Calculated properties

CuIn2Se4 (I-4, tetragonal) was studied in r2SCAN, where its net magnetic moment equals 0.0 μB per atom.
Ag2S3 (Fdd2, orthorhombic) was studied in HSE06, where its net magnetic moment equals 0.0 μB per atom.
Er3O4Cl (Cmcm) was studied in r2SCAN (remark: 4f moments left out), where its net magnetic moment equals 0.0 μB per atom.
Sr3Fe2O5 (Immm, orthorhombic) was studied in r2SCAN, where its net magnetic moment equals 0.0 μB per atom.
Within r²SCAN+rVV10, Sr3AlSb3 (Cmce, orthorhombic) is found to have a net magnetic moment of 0.0 μB per atom.
CuPN2 (I-42d, tetragonal) was studied in r²SCAN+rVV10, where its net magnetic moment equals 0.0 μB per atom.
Within r²SCAN+D4, SbAs3Te6 (Cm, monoclinic) is found to have a net magnetic moment of 0.0 μB per atom.
CaScRh2 (P4/mmm, tetragonal) was studied in r2SCAN, where its net magnetic moment equals 0.0 μB per atom.